Simulation summary

amorphous In2O3, O atom (bonded to 4 In; 3.29 Å from the defect) at an O vacancy (charge 0; the missing O was bonded to 3 In; nearest metals In at 1.5 Å, In at 2.0 Å, In at 2.3 Å, In at 3.4 Å and In at 3.6 Å) by LAK on r2SCAN geometries (remark: such values missed their lab check; a learned potential made the glass; it may ionize in a larger cell) → nuclear quadrupole coupling constant C_Q of ¹⁷O 1.05 MHz
clean NiO(100) slab, etch step *OH + *OH → *O + H2O(g) (H2O forming from OH and a neighbouring OH; once the site has reacted with 2 HCl), 1.38 nm² cell by transition-state theory on ωB97M-V//r2SCAN+rVV10 (remark: not checked against measurements; no Hubbard U; the initial surface may have a lower form) → log10 of the rate constant of the barrier-crossing step at 25 °C, with k in s⁻¹ -22.4, log10 of the rate constant of the barrier-crossing step at 250 °C, with k in s⁻¹ -7.1, log10 of the rate constant of the barrier-crossing step at 600 °C, with k in s⁻¹ 1.0
LiPd2Sn (space group Fm-3m) by r2SCAN + spin-orbit coupling + Boltzmann transport (remark: the same calculation in r2SCAN missed its lab check; the phonons aren't converged; the lattice has imaginary phonons at 295 K in one or more functionals) → phonon-limited electrical resistivity at 295 K 9.29 μΩ-cm, phonon-limited electrical resistivity at 373 K 11.9 μΩ-cm, phonon-limited electrical resistivity at 673 K 21.5 μΩ-cm
gas-phase reaction ZrCl2(NMe2)2 → ZrCl2(NMe2) + NMe2 by r2SCAN-D4//PBE0-D3(BJ) (remark: not checked against measurements) → bond strength as the dissociation enthalpy at T = 298 K 350.8 kJ mol⁻¹
ZrAl (space group Cmcm), Al–vacancy pair on the Zr sublattice by RPBE + transition-state theory with r2SCAN vibrations (remark: the same calculation in r2SCAN missed its lab check on diffusion in compounds; its lowest form is Al vacancy plus 2 × Al on Zr's site) → lg D of the migrating defect in the [100] direction (a axis), D in cm² s⁻¹, 300 °C -16.8
fluorine-terminated (0001) surface of α-quartz SiO2 (9.7 F atoms per nm²), etch step (*O)2SiF2 + H2O(g) → (*O)SiF2(OH) + *OH (H2O breaking the Si-O back bond), 1.44 nm² cell by r2SCAN+rVV10 (remark: this method missed its lab check on barriers; a higher saddle may lie on the way) → reaction barrier measured from the adsorbed initial state 1.12 eV, transition-state energy minus the sum of the isolated reactant energies 0.76 eV, reverse barrier height 0.98 eV
ethylene glycol adsorbed on bare Cu(111), coverage 1.14 per nm², intact by r2SCAN+rVV10 (remark: this method missed its lab check) → ΔE_ads (negative means binding) -0.81 eV
cubic scandia, N at the O position, charge -1, atom: O with 4 Sc at 2.06 to 2.17 Å, 2.8 Å from the defect by r2SCAN ΔSCF (remark: such values missed their lab check) → O 1s core-level shift relative to the perfect crystal -0.34 eV, initial-state O 1s binding-energy shift with respect to the pristine crystal -0.32 eV, final-state contribution to the O 1s core-level shift relative to the perfect crystal -0.02 eV
bare (0001) face of ruthenium, tetrakis(dimethylamido)hafnium adsorbed on a full inhibitor layer of (dimethylamino)trimethylsilane (bound by SiMe3(NMe2) → SiC5H14N* + ½ H2; 1.9 per nm²), less one molecule per cell,, 1.57 nm² cell, gas at 10 Pa by transition-state theory on rev-vdW-DF2//r2SCAN+rVV10 (remark: not checked against measurements; with estimated vibrations) → common logarithm of the fraction of sites occupied by the intact molecule at equilibrium at 250 °C, disregarding reactions -3.4
4H-SiC (space group P63mc), N on C's site, 4H polytype, hexagonal (h) C site, charge +1 by GGA-PBEsol → N–Si distance to the 4 nearest Si neighbors 1.91 angstrom, N–Si stretching force constant for the 4 nearest Si neighbors 4.2 eV/Å²
MoF6 adsorbed on amorphous Si2N2O with 1.7 NH2, 3.4 OH and 3.4 NH per nm², coverage 0.85 per nm², intact by r2SCAN+rVV10 (remark: one small patch, and a learned potential made the glass; the surface is metastable, as it has a lower form) → slab deformation energy 0.63 eV, molecular deformation energy on adsorption 1.03 eV, interaction energy between the distorted adsorbate and distorted surface -2.36 eV, nonlocal correlation contribution to the adsorption energy (dispersion) -0.27 eV
bare zinc-blende ZnS(110), surface Zn atom (bonded to 4 S; 2.0 Å below the surface's top heavy atom; one of 6 alike) by r2SCAN+rVV10 → d_min(Zn–S) 2.31 angstrom, largest bond length d(Zn–S) 2.36 angstrom
O_i in a-Ga-Zn-O (Ga:Zn = 1:1), at a site where it rests at charge 0 as a peroxide ion, with O bonded to Zn at 1.99 Å, Ga at 2.01 Å, and O bonded to Ga at 1.89 Å by HSE (remark: a learned potential made the glass; not checked against measurements, and a related check on crystals missed; a single hole may be bound too weakly; one site in one model; includes a lasting rearrangement of the glass) → charge-state transition level (0/-) under the CBM 1.10 eV, charge-state transition level (-/2-) under the CBM 1.61 eV, charge-state transition level (0/-) referenced to the VBM 1.82 eV, charge-state transition level (-/2-) referenced to the VBM 1.31 eV
splitting of CH3N(C)CH2CN(CH)CH3* into co-products CH3N(C)CH2C* and CH3NCH* on the (111) face of nickel by rev-vdW-DF2 (remark: this method missed its lab check) → activation barrier relative to the adsorbed reactant 0.53 eV
aqueous half-reaction [PtCl2(OH)2(H2O)2] + 2 H⁺ + 2 e⁻ ⇌ [PtCl2(H2O)2] + 2 H2O by r2SCAN-D4/SMD//B3LYP-D4 with 12 explicit outer waters (remark: the method's mean absolute error on like measurements is 0.30 V) → standard reduction potential vs. SHE 0.83 V
CH2NH/Mo(110) by detailed balance with unit sticking on rev-vdW-DF2 (remark: this method missed its lab check on binding energies) → log10 of the desorption rate constant in s⁻¹ at 200 °C -10.5, log10 of the desorption rate constant in s⁻¹ at 300 °C -5.6, log10 of the desorption rate constant in s⁻¹ at 400 °C -2.2
monoclinic HfO2 (space group P21/c), interstitial Ta by DD-RSH-CAM (remark: a lower state may be missing; this method missed its lab check) → maximum stable charge state, q_max 5 e, lowest stable net charge -1 e
orthorhombic germanium monoselenide, Si at the Se position by HSE → nearest-neighbour Si–Ge distance, charge state 0 2.45 angstrom, off-centre displacement of the Si atom at charge 0 0.75 angstrom, nearest-neighbour Si–Ge distance, charge state -2 2.43 angstrom, off-centre displacement of the Si atom at charge -2 0.11 angstrom
bare m-ZrO2(-111) with adsorbed CO, coverage 0.75 per nm², intact by rev-vdW-DF2//r2SCAN+rVV10 → ΔE_ads (negative means binding) -0.50 eV
H-covered diamond(001)-2×1, neutral N atom on C's site, 1.01 nm² cell by RPBE//r2SCAN+rVV10 (remark: r2SCAN+rVV10 missed its lab check; a carrier lies partly on the slab's underside; includes a rearrangement of the surface) → segregation energy from the ninth to the second atomic layer, negative if favourable -0.42 eV, E_seg(9→3), inter-row site, negative = favourable -0.08 eV, segregation energy to the 3rd atomic layer from the 9th, under a dimer row (negative = energetically favored) -0.75 eV, layer-9-to-layer-4 segregation energy, inter-row position, negative values favour segregation -0.21 eV
amorphous In-Ga-O with In:Ga = 1:1, O atom (bonded to 2 In and 1 Ga; to 3 In and 1 Ga without the defect; 3.78 Å from the defect) at interstitial H (charge -1; as a hydroxyl; nearest metals Ga at 2.4 Å, In at 2.6 Å, In at 2.7 Å, Ga at 2.8 Å and Ga at 2.9 Å) by LAK on r2SCAN geometries (remark: such values missed their lab check; a learned potential made the glass; the structure isn't a minimum in HSE06; metals trap two of the electrons, and in HSE06 such forms are almost never as stable as charge +1; includes a lasting rearrangement of the glass; the sign means little, as η is near 1) → nuclear quadrupole coupling constant C_Q of ¹⁷O -2.68 MHz
amorphous In-Ga-Zn oxide (In:Ga:Zn = 2:1:3), O atom (bonded to 1 In, 1 Ga and 2 Zn; to 1 Ga and 2 Zn without the defect; 3.71 Å from the defect) at an O vacancy (charge +2; the missing O was bonded to 1 In, 1 Ga and 2 Zn; nearest metals Zn at 1.8 Å, In at 2.1 Å, Zn at 2.5 Å, Ga at 2.7 Å and Zn at 3.1 Å) by HSE06 on r2SCAN geometries (remark: such values missed their lab check; a learned potential made the glass; includes a lasting rearrangement of the glass) → nuclear quadrupole coupling constant C_Q of ¹⁷O -2.15 MHz
gaseous Zr(NEtMe)3⁻, singlet, anion of: tris(ethylmethylamido)zirconium by ωB97X-D3(BJ) (remark: more diffuse functions might bind the anion more) → min. Zr-N distance (centre to ligand) 2.076 angstrom, longest Zr(center)–N(ligand) distance 2.087 angstrom, smallest nitrogen–zirconium–nitrogen angle 115 deg, largest nitrogen–zirconium–nitrogen bond angle 125 deg
the reaction CH2OH* → HCHO* + H* on Si-terminated NbSi2(10-12) by harmonic transition-state theory on rev-vdW-DF2 (remark: this method missed its lab check on barriers) → 200 °C forward rate constant, log10(k/s⁻¹) 6.4, 300 °C forward rate constant, log10(k/s⁻¹) 7.5, 400 °C forward rate constant, log10(k/s⁻¹) 8.3
pair of neutral He and Ag atoms in vacuum, lowest electronic state found, relative to the separate atoms by scalar-relativistic LDA (remark: not checked against measurements) → interatomic potential at 2.2 Å 0.119 eV, interatomic potential at 2.4 Å 0.052 eV, interatomic potential at 2.6 Å 0.017 eV, interatomic potential at 2.8 Å -0.001 eV
C6* (chain) → CCCCC* + C* on Rh(211), chain-C6: a chain of bare carbon atoms by r2SCAN+rVV10//rev-vdW-DF2 (remark: not checked against measurements; the slab's lower magnetic state isn't used) → ΔE_rxn (species adsorbed separately) -0.49 eV
2H-tungsten diselenide (space group P6_3/mmc), defect pair of the H interstitial and the H interstitial, 2H polytype, at the measured lattice, charge 0, atom: W with 6 Se at 2.50 to 2.53 Å, 4.9 Å from the defect by r²SCAN → net Bader charge on W in the ground state 1.08 e, defect-induced change in the Bader charge on tungsten 0.00 e
bare Ta(110), ordered monolayer of the phosphonic acid C10H6F17O3P (R-PO(OH)2 → RPO3H* + ½ H2, R = 1H,1H,2H,2H-perfluorodecyl), 3.72 molecules per nm², 2 per cell by BEEF-vdW on rev-vdW-DF2 geometries (remark: not checked against measurements) → reaction energy per molecule relative to the uncoated surface and gas-phase molecules (negative = favorable) -3.35 eV, Φ_bare 5.01 eV
amorphous In-Ga-O with In:Ga = 2:1, O atom (bonded to 2 In and 2 Ga; 2.80 Å from the defect) at an O vacancy holding one H (charge +1; as H on metal; the missing O was bonded to 1 In and 2 Ga; nearest metals Ga at 2.1 Å, Ga at 2.5 Å, In at 3.1 Å, Ga at 3.2 Å and Ga at 3.6 Å) by r²SCAN (remark: such values missed their lab check; a learned potential made the glass) → nuclear quadrupole coupling constant C_Q of ¹⁷O -1.55 MHz, electric field gradient asymmetry parameter 0.52
gas-phase reaction Pt(MeCp)Me3 + H2 → PtHMe3 + MeCpH by transition-state theory on ωB97M(2)//PBE0-D3(BJ) (remark: not checked against measurements; the saddle lies below the separated products; a species has a lower, rearranged form; oxidative addition wasn't searched) → log10 of the reaction frequency per molecule (s⁻¹) in 100 Pa of co-reactant at 200 °C -15.6, log10 of the reaction frequency per molecule (s⁻¹) in 100 Pa of co-reactant at 300 °C -12.2, log10 of the reaction frequency per molecule (s⁻¹) in 100 Pa of co-reactant at 400 °C -9.8
a C dangling bond (backed by three Si) near the interface of nitrided SiO2 on 4H-SiC(11-20), 0.8 Å into the 4H-SiC from interface 2 by TASK (remark: one site in one model; one charge is only metastable; the same calculation in HSE06 failed its lab check) → defect level (+1/0) above E_V of 4H-SiC -0.53 eV
gallium(III) nitride (space group P6_3mc), ordered alloy with Sc substituting for 1 of 2 Ga atoms, wurtzite structure, neutral GaScN2 cell of symmetry P3m1, Sc fills whole (0001) planes, in tension along [0001], other stresses relaxed by r²SCAN → transverse strain perpendicular to the loading direction and to [2-1-10] at 15% tensile strain -3.1 %, transverse strain perpendicular to the loading direction and to [2-1-10] at 17.5% tensile strain -3.2 %, transverse strain perpendicular to the loading direction and to [2-1-10] at 18.9% tensile strain -3.2 %, transverse strain perpendicular to the loading direction and to [2-1-10] at 20% tensile strain -3.2 %, transverse strain perpendicular to the loading direction and to [2-1-10] at 21.2% tensile strain -3.2 %, transverse strain perpendicular to the loading direction and to [2-1-10] at 22.5% tensile strain -3.1 %